ZnInAsSe (R3m), point defect Ge_As
functional: the study of a defect (r2SCAN+rVV10, against HSE06's band edges)
defect's formation energy in mid-gap, under the growth that favours it: 0.91 eV

ordered Cd₀.₅Zn₀.₅Te₀.₂₅Se₀.₇₅ (C2), point defect Na_Zn
functional: the study of a defect (r2SCAN+rVV10, against HSE06's band edges)
defect's formation energy in mid-gap, under the growth that favours it: 0.79 eV
defect's formation energy in mid-gap on its cheapest site, under the growth that favours it: 0.79 eV